DFT results

- tetragonal Li2CdSiS4(100) surface (space group I-4), 5.6 Å thick: DFT-HSE06 ionization potential 6.19 eV
- AsP3 (space group Cm), sheet, 1 layer: HSE06+D3(BJ) (remark: doubtful) ionization potential 6.59 eV
- orthorhombic Te2SeO7 (space group Pmn2_1), 2D sheet, N = 2 layers: rVV10 ionization potential 8.30 eV
- GaSF, neutral vacant sulfur site (Va_S) in a sheet, 48-atom simulation cell: DFT-HSE06 (remark: doubtful) ionization potential 6.98 eV